Calculated properties

Substitutional gold on the aluminum site (Au_Al) in Ti2AlC (space group P6_3/mmc) was studied in DFT-r2SCAN (remark: not checked against measurements), where its defect formation energy of dissolved Au, chemical potentials fixed by bulk Au and bulk Al equals 0.35 eV.

Ag on Mo's site in Mo2C (space group Pbcn) was studied in PBEsol on r2SCAN geometries (remark: not checked against measurements), where its defect formation energy of dissolved Ag, chemical potentials fixed by bulk Ag and bulk Mo equals 2.87 eV.